Simulation summary

[DFT (PBEsol)] InAl4As3Sb2 (C2), (100) surface, 14.1 Å film: electron affinity = 4.5 eV
[N12-SX] Mg4VO5 (I4/m), (001) surface, 6.4 Å film (remark: not the ground state): ionization energy = 2.6 eV
[r2SCAN meta-GGA] ordered PbS₀.₇₅Se₀.₂₅ (Pmmn), (010) facet, 9.0-Å-thick slab: theoretical Eg = 1.2 eV
[HSE06 hybrid DFT] Ca2Ru3CoB4 (P-4m2): density of states within about 0.4 eV of the Fermi energy = 0.232 states/eV per atom
[HSE06 hybrid DFT] Mo₈Rh₄Al₃Ni (I4/mmm): density of states within about 0.4 eV of the Fermi energy = 0.422 states/eV per atom
[DFT (PBEsol)] Zr₂RuGa₃ (P6₃/mmc), (101̄0) facet, 9.0-Å-thick slab: density of states within about 0.2 eV of the Fermi energy = 0.871 states/eV per atom
[DFT (PBEsol)] FrCrSe₂ (R3̄m), (112̄0) facet, 7.7-Å-thick slab: surface energy σ = 0.4 J/m^2
[HSE06 hybrid DFT] magnesium metasilicate post-perovskite (Cmcm), As-for-Mg substitution (AsMg), 1 of 6 replaced: theoretical largest Eg near the Fermi energy = 3.397 eV, theoretical occupied-unoccupied gap = 2.138 eV, net spin magnetisation per cell = 1 μ_B, largest atomic spin magnetic moment = 0.267 μ_B; vs experiment: undoped MgSiO3 (enstatite, Pbca): band gap 8.8 eV (300 K, normal-incidence specular reflectance)
[r2SCAN meta-GGA] Ge₂Si (C2), neutral Ge vacancy (VGe) (site 4 of 4), 24-atom simulation cell: avg. 1NN radial relaxation around the defect (+ outward, − inward) = 0.192 Å, maximum atomic displacement in the host lattice = 0.759 Å
[optB86b-vdW] Ti₃SiO₈ (Pm), neutral Ti vacancy (VTi) (site 1 of 3), 24-atom simulation cell: net spin magnetisation per cell = 2 μ_B, largest atomic spin magnetic moment = 0.772 μ_B
[DFT (PBEsol)] YScCu (I4mm), (110) surface, 11.7 Å film: work function Φ = 3.1 eV
[DFT (PBEsol)] Hf₃MnN (Cmcm), neutral N vacancy (VN), 30-atom cell, chemical potentials of the pure elements: ΔEf = 3.8 eV
[HSE06 hybrid DFT] M-type gadolinium tantalate (C2/c), Lu-for-Ta substitution (LuTa), 1 of 4 replaced: theoretical largest Eg near the Fermi energy = 3.909 eV, theoretical occupied-unoccupied gap = 1.647 eV, net spin magnetisation per cell = 26 μ_B, largest atomic spin magnetic moment = 6.946 μ_B
[HSE06 hybrid DFT] HfTa₂NbN₄ (P3m1): density of states within about 0.4 eV of the Fermi energy = 0.177 states/eV per atom
[DFT (PBEsol)] Nb₆C₃N (R3), B-for-C substitution (BC) (site 1 of 3), 1 of 12 replaced: ΔE_sub = 0.5 eV
[r2SCAN meta-GGA] double perovskite Ba2LuSbO6, neutral antimony-on-lutetium antisite defect, 40-atom cell, chemical potentials of the pure elements (remark: doubtful): ΔEf = 7.6 eV
[SOGGA] MoPt2Cu (P4/mmm), (110) surface, 5.8 Å film: work function Φ = 5.0 eV
[rVV10+SOC] NpSe₃ (P2₁/m), nanosheet, 1-layer slab: work function Φ = 5.4 eV
[vdW-DF3-opt1] ordered Cd₀.₁₂₅Zn₀.₈₇₅S (Pm), Al-for-Zn substitution (AlZn) (site 4 of 7), 1 of 14 replaced (remark: doubtful: it includes the strain energy of another functional's geometry): ΔE_sub = 0.8 eV
[DFT (PBEsol)] wurtzstannite copper zinc silicon selenide, Pb-for-Zn substitution (PbZn), 1 of 4 replaced: ΔE_sub = 1.0 eV
[SevenNet-0 (machine-learned potential)] Sc₄Co₃RuC₈ (I4̄2m): cell volume per atom = 11 Å3/atom
[DFT (PBEsol)] Co₃Si (Fm3̄m), Al-for-Si substitution (AlSi), 1 of 8 replaced: unit cell dimension a = 5.518 Å, mean dopant-site bond length (CN = 8) = 2.458 Å, volume change per atom = 0.589 %
[vdW-DF2] cotunnite-type manganese(II) fluoride (Pnma) (remark: not the ground state; doubtful: it includes the strain energy of another functional's geometry): formation energy per atom = -2.5 eV atom⁻¹; vs experiment: MnF2 (P42/mnm): formation enthalpy -189 kcal/mol (single crystal, 298 K)
[r2SCAN+SOC] ordered Ta₀.₅Nb₀.₅Mo (P4/mmm), (110) facet, 9.0-Å-thick slab: surface energy σ = 2.8 J/m^2